At the DFT-r2SCAN level, tetragonal ScSnTaO6 (scandium tin tantalum oxide) (P4_2nm, no. 102) shows a Sc c-axis RMS displacement at 298 K of 0.057 Å, a 298 K rms displacement ⟨u_⊥c²⟩^(1/2) of scandium atoms of 0.071 Å, a Sn c-axis RMS displacement at 298 K of 0.050 Å, a 298 K rms displacement ⟨u_⊥c²⟩^(1/2) of tin atoms of 0.060 Å, a Ta c-axis RMS displacement at 298 K of 0.050 Å and a 298 K rms displacement ⟨u_⊥c²⟩^(1/2) of tantalum atoms of 0.060 Å.
According to r²SCAN+rVV10, tetragonal Cd2GeSiAs4 (I-4, no. 82) has an As c-axis RMS displacement at 298 K of 0.105 Å and a 298 K rms displacement ⟨u_⊥c²⟩^(1/2) of arsenic atoms of 0.097 Å.
At the DFT-r2SCAN level, orthorhombic YScS3 (yttrium scandium sulfide) (Pnma, no. 62) shows a u_rms(S) along a at 298 K of 0.098 Å, a r.m.s. amplitude of vibration of sulfur parallel to the b axis at 298 K of 0.082 Å and a S c-axis RMS displacement at 298 K of 0.086 Å.
At the DFT-r2SCAN level, K3HoSi2O7 (P63/mcm) shows a K c-axis RMS displacement at 298 K of 0.133 Å, a 298 K rms displacement ⟨u_⊥c²⟩^(1/2) of potassium atoms of 0.116 Å, a Ho c-axis RMS displacement at 298 K of 0.066 Å, a 298 K rms displacement ⟨u_⊥c²⟩^(1/2) of holmium atoms of 0.064 Å, a Si c-axis RMS displacement at 298 K of 0.066 Å and a 298 K rms displacement ⟨u_⊥c²⟩^(1/2) of silicon atoms of 0.069 Å.
According to DFT-r2SCAN, YCu2O4 (I41/a) has an Y c-axis RMS displacement at 298 K of 0.060 Å, a 298 K rms displacement ⟨u_⊥c²⟩^(1/2) of yttrium atoms of 0.066 Å, a Cu c-axis RMS displacement at 298 K of 0.057 Å, a 298 K rms displacement ⟨u_⊥c²⟩^(1/2) of copper atoms of 0.069 Å, an O c-axis RMS displacement at 298 K of 0.066 Å and a 298 K rms displacement ⟨u_⊥c²⟩^(1/2) of oxygen atoms of 0.078 Å.
At the r²SCAN+U level, NiMn2Ti3(PO4)6 (R3) shows a Ni c-axis RMS displacement at 298 K of 0.068 Å, a 298 K rms displacement ⟨u_⊥c²⟩^(1/2) of nickel atoms of 0.075 Å, a Mn c-axis RMS displacement at 298 K of 0.069 Å, a 298 K rms displacement ⟨u_⊥c²⟩^(1/2) of manganese atoms of 0.111 Å, a Ti c-axis RMS displacement at 298 K of 0.061 Å and a 298 K rms displacement ⟨u_⊥c²⟩^(1/2) of titanium atoms of 0.068 Å.
According to DFT-r2SCAN, trigonal LaPtAlO6 (lanthanum platinum aluminum oxide) (P312, no. 149) has an O c-axis RMS displacement at 298 K of 0.095 Å and a 298 K rms displacement ⟨u_⊥c²⟩^(1/2) of oxygen atoms of 0.090 Å.
At the DFT-r2SCAN level, KCaBe2(BO3)2F (P-31c) shows a K c-axis RMS displacement at 298 K of 0.096 Å, a 298 K rms displacement ⟨u_⊥c²⟩^(1/2) of potassium atoms of 0.105 Å, a Ca c-axis RMS displacement at 298 K of 0.080 Å, a 298 K rms displacement ⟨u_⊥c²⟩^(1/2) of calcium atoms of 0.086 Å, a Be c-axis RMS displacement at 298 K of 0.093 Å and a 298 K rms displacement ⟨u_⊥c²⟩^(1/2) of beryllium atoms of 0.073 Å.
At the DFT-r2SCAN level, orthorhombic Cs2LiAsO4 (Cmc2_1, no. 36) shows a u_rms(Cs) along a at 298 K of 0.125 Å, a r.m.s. amplitude of vibration of cesium parallel to the b axis at 298 K of 0.148 Å, a Cs c-axis RMS displacement at 298 K of 0.140 Å, a u_rms(Li) along a at 298 K of 0.122 Å, a r.m.s. amplitude of vibration of lithium parallel to the b axis at 298 K of 0.141 Å and a Li c-axis RMS displacement at 298 K of 0.126 Å.
At the DFT-r2SCAN level, orthorhombic ZrSnO4 (zirconium tin oxide) (Cmmm, no. 65) shows a u_rms(O) along a at 298 K of 0.079 Å, a r.m.s. amplitude of vibration of oxygen parallel to the b axis at 298 K of 0.079 Å and an O c-axis RMS displacement at 298 K of 0.066 Å.
According to DFT-r2SCAN, rhombohedral CdRhF6 (cadmium rhodium fluoride) (R-3, no. 148) has a Cd c-axis RMS displacement at 298 K of 0.121 Å, a 298 K rms displacement ⟨u_⊥c²⟩^(1/2) of cadmium atoms of 0.136 Å, a Rh c-axis RMS displacement at 298 K of 0.101 Å, a 298 K rms displacement ⟨u_⊥c²⟩^(1/2) of rhodium atoms of 0.110 Å, a F c-axis RMS displacement at 298 K of 0.156 Å and a 298 K rms displacement ⟨u_⊥c²⟩^(1/2) of fluorine atoms of 0.150 Å.
According to r²SCAN+U, orthorhombic Sr3Ni2O5 (strontium nickel oxide) (Immm, no. 71) has a u_rms(Sr) along a at 298 K of 0.069 Å, a r.m.s. amplitude of vibration of strontium parallel to the b axis at 298 K of 0.070 Å, a Sr c-axis RMS displacement at 298 K of 0.068 Å, a u_rms(Ni) along a at 298 K of 0.072 Å, a r.m.s. amplitude of vibration of nickel parallel to the b axis at 298 K of 0.054 Å and a Ni c-axis RMS displacement at 298 K of 0.056 Å.
According to r²SCAN+rVV10, monoclinic Tl4ThTe4 (thallium thorium telluride) (C2/m, no. 12) has a u_rms(Tl) along a at 298 K of 0.177 Å, a r.m.s. amplitude of vibration of thallium parallel to the b axis at 298 K of 0.186 Å, a Tl c-axis RMS displacement at 298 K of 0.178 Å, a u_rms(Th) along a at 298 K of 0.130 Å, a r.m.s. amplitude of vibration of thorium parallel to the b axis at 298 K of 0.096 Å and a Th c-axis RMS displacement at 298 K of 0.129 Å.
According to r²SCAN+rVV10, monoclinic Ba3Sr2CaTe6 (barium strontium calcium telluride) (C2/m, no. 12) has a u_rms(Ba) along a at 298 K of 0.111 Å, a r.m.s. amplitude of vibration of barium parallel to the b axis at 298 K of 0.108 Å, a Ba c-axis RMS displacement at 298 K of 0.111 Å, a u_rms(Sr) along a at 298 K of 0.110 Å, a r.m.s. amplitude of vibration of strontium parallel to the b axis at 298 K of 0.109 Å and a Sr c-axis RMS displacement at 298 K of 0.108 Å.
At the r²SCAN+rVV10 level, monoclinic Ca6S5 (calcium sulfide) (C2/m, no. 12) shows a u_rms(Ca) along a at 298 K of 0.094 Å, a r.m.s. amplitude of vibration of calcium parallel to the b axis at 298 K of 0.093 Å, a Ca c-axis RMS displacement at 298 K of 0.094 Å, a u_rms(S) along a at 298 K of 0.089 Å, a r.m.s. amplitude of vibration of sulfur parallel to the b axis at 298 K of 0.089 Å and a S c-axis RMS displacement at 298 K of 0.089 Å.
At the DFT-r2SCAN level, tetragonal Ag6SiO4(SO4) (I4_1/amd, no. 141) shows an Ag c-axis RMS displacement at 298 K of 0.112 Å, a 298 K rms displacement ⟨u_⊥c²⟩^(1/2) of silver atoms of 0.114 Å, a Si c-axis RMS displacement at 298 K of 0.085 Å, a 298 K rms displacement ⟨u_⊥c²⟩^(1/2) of silicon atoms of 0.085 Å, a S c-axis RMS displacement at 298 K of 0.095 Å and a 298 K rms displacement ⟨u_⊥c²⟩^(1/2) of sulfur atoms of 0.090 Å.
According to DFT-r2SCAN, monoclinic KCr3S5 (potassium chromium sulfide) (C2/m, no. 12) has a u_rms(S) along a at 298 K of 0.086 Å, a r.m.s. amplitude of vibration of sulfur parallel to the b axis at 298 K of 0.076 Å and a S c-axis RMS displacement at 298 K of 0.082 Å.
At the r²SCAN+rVV10 level, orthorhombic K2CoS2 (potassium cobalt sulfide) (Ibam, no. 72) shows a u_rms(K) along a at 298 K of 0.146 Å, a r.m.s. amplitude of vibration of potassium parallel to the b axis at 298 K of 0.145 Å, a K c-axis RMS displacement at 298 K of 0.142 Å, a u_rms(Co) along a at 298 K of 0.117 Å, a r.m.s. amplitude of vibration of cobalt parallel to the b axis at 298 K of 0.124 Å and a Co c-axis RMS displacement at 298 K of 0.110 Å.
According to DFT-r2SCAN, SmScO3 (Pnma) has a u_rms(O) along a at 298 K of 0.077 Å, a r.m.s. amplitude of vibration of oxygen parallel to the b axis at 298 K of 0.085 Å and an O c-axis RMS displacement at 298 K of 0.079 Å.
According to DFT-r2SCAN, wurtz-stannite AgCd2GaS4 has a u_rms(Ag) along a at 298 K of 0.173 Å, a r.m.s. amplitude of vibration of silver parallel to the b axis at 298 K of 0.178 Å, an Ag c-axis RMS displacement at 298 K of 0.163 Å, a u_rms(Cd) along a at 298 K of 0.129 Å, a r.m.s. amplitude of vibration of cadmium parallel to the b axis at 298 K of 0.135 Å and a Cd c-axis RMS displacement at 298 K of 0.136 Å.
At the r²SCAN+U level, monoclinic vanadium(III) sulphate (V2(SO4)3) (C2/c, no. 15) shows a u_rms(V) along a at 298 K of 0.066 Å, a r.m.s. amplitude of vibration of vanadium parallel to the b axis at 298 K of 0.079 Å, a V c-axis RMS displacement at 298 K of 0.072 Å, a u_rms(S) along a at 298 K of 0.075 Å, a r.m.s. amplitude of vibration of sulfur parallel to the b axis at 298 K of 0.079 Å and a S c-axis RMS displacement at 298 K of 0.070 Å.
At the r²SCAN+rVV10 level, Cs3Nb2Br9 (P63/mmc) shows a Cs c-axis RMS displacement at 298 K of 0.150 Å, a 298 K rms displacement ⟨u_⊥c²⟩^(1/2) of cesium atoms of 0.173 Å, a Nb c-axis RMS displacement at 298 K of 0.117 Å, a 298 K rms displacement ⟨u_⊥c²⟩^(1/2) of niobium atoms of 0.119 Å, a Br c-axis RMS displacement at 298 K of 0.142 Å and a 298 K rms displacement ⟨u_⊥c²⟩^(1/2) of bromine atoms of 0.155 Å.
At the DFT-r2SCAN level, tetragonal BaSrMo2O8 (barium strontium molybdenum oxide) (I-4m2, no. 119) shows a Ba c-axis RMS displacement at 298 K of 0.081 Å, a 298 K rms displacement ⟨u_⊥c²⟩^(1/2) of barium atoms of 0.122 Å, a Sr c-axis RMS displacement at 298 K of 0.092 Å, a 298 K rms displacement ⟨u_⊥c²⟩^(1/2) of strontium atoms of 0.125 Å, a Mo c-axis RMS displacement at 298 K of 0.083 Å and a 298 K rms displacement ⟨u_⊥c²⟩^(1/2) of molybdenum atoms of 0.119 Å.
According to r²SCAN+rVV10, monoclinic La4N2Te2S (C2/m, no. 12) has a u_rms(La) along a at 298 K of 0.086 Å, a r.m.s. amplitude of vibration of lanthanum parallel to the b axis at 298 K of 0.083 Å, a La c-axis RMS displacement at 298 K of 0.087 Å, a u_rms(N) along a at 298 K of 0.088 Å, a r.m.s. amplitude of vibration of nitrogen parallel to the b axis at 298 K of 0.091 Å and a N c-axis RMS displacement at 298 K of 0.097 Å.
According to r²SCAN+U, Fe3F8·2H2O (P-1) has a u_rms(H) along a at 298 K of 0.180 Å, a r.m.s. amplitude of vibration of hydrogen parallel to the b axis at 298 K of 0.179 Å, a H c-axis RMS displacement at 298 K of 0.188 Å, a u_rms(F) along a at 298 K of 0.122 Å, a r.m.s. amplitude of vibration of fluorine parallel to the b axis at 298 K of 0.121 Å and a F c-axis RMS displacement at 298 K of 0.129 Å.
According to DFT-r2SCAN, orthorhombic Ca3CrN3 (calcium chromium nitride) (Cmcm, no. 63) has a u_rms(N) along a at 298 K of 0.081 Å, a r.m.s. amplitude of vibration of nitrogen parallel to the b axis at 298 K of 0.084 Å and a N c-axis RMS displacement at 298 K of 0.088 Å.
According to DFT-r2SCAN, orthorhombic Ca2PdF6 (calcium palladium fluoride) (Cmce, no. 64) has a u_rms(F) along a at 298 K of 0.101 Å, a r.m.s. amplitude of vibration of fluorine parallel to the b axis at 298 K of 0.103 Å and a F c-axis RMS displacement at 298 K of 0.104 Å.
According to DFT-r2SCAN, orthorhombic Ta2Pt3S8 (tantalum platinum sulfide) (Pbam, no. 55) has a u_rms(S) along a at 298 K of 0.092 Å, a r.m.s. amplitude of vibration of sulfur parallel to the b axis at 298 K of 0.090 Å and a S c-axis RMS displacement at 298 K of 0.086 Å.
According to DFT-r2SCAN, Sr2YOsO6 (P21/c) has a u_rms(Sr) along a at 298 K of 0.086 Å, a r.m.s. amplitude of vibration of strontium parallel to the b axis at 298 K of 0.089 Å, a Sr c-axis RMS displacement at 298 K of 0.087 Å, a u_rms(Y) along a at 298 K of 0.061 Å, a r.m.s. amplitude of vibration of yttrium parallel to the b axis at 298 K of 0.061 Å and an Y c-axis RMS displacement at 298 K of 0.062 Å.
At the DFT-r2SCAN level, monoclinic LaCuMnSe3 (lanthanum copper manganese selenide) (P2_1/m, no. 11) shows a u_rms(Mn) along a at 298 K of 0.120 Å, a r.m.s. amplitude of vibration of manganese parallel to the b axis at 298 K of 0.123 Å, a Mn c-axis RMS displacement at 298 K of 0.118 Å, a u_rms(Se) along a at 298 K of 0.101 Å, a r.m.s. amplitude of vibration of selenium parallel to the b axis at 298 K of 0.093 Å and a Se c-axis RMS displacement at 298 K of 0.095 Å.
At the r²SCAN+rVV10 level, rhombohedral CsPt2Se3 (cesium platinum selenide) (R-3m, no. 166) shows a Cs c-axis RMS displacement at 298 K of 0.138 Å, a 298 K rms displacement ⟨u_⊥c²⟩^(1/2) of cesium atoms of 0.170 Å, a Pt c-axis RMS displacement at 298 K of 0.140 Å, a 298 K rms displacement ⟨u_⊥c²⟩^(1/2) of platinum atoms of 0.087 Å, a Se c-axis RMS displacement at 298 K of 0.142 Å and a 298 K rms displacement ⟨u_⊥c²⟩^(1/2) of selenium atoms of 0.101 Å.
At the r²SCAN+rVV10 level, tetragonal Cu2InAlTe4 (copper indium aluminum telluride) (I-4, no. 82) shows a Cu c-axis RMS displacement at 298 K of 0.128 Å, a 298 K rms displacement ⟨u_⊥c²⟩^(1/2) of copper atoms of 0.132 Å, an In c-axis RMS displacement at 298 K of 0.116 Å, a 298 K rms displacement ⟨u_⊥c²⟩^(1/2) of indium atoms of 0.116 Å, an Al c-axis RMS displacement at 298 K of 0.109 Å and a 298 K rms displacement ⟨u_⊥c²⟩^(1/2) of aluminum atoms of 0.110 Å.